r2SCAN meta-GGA run on monoclinic ordered Nb0.5Ta1.5C [C2/m, monoclinic] finished: mean distance from the Nb site to its 3 nearest neighbours = 2.195 Å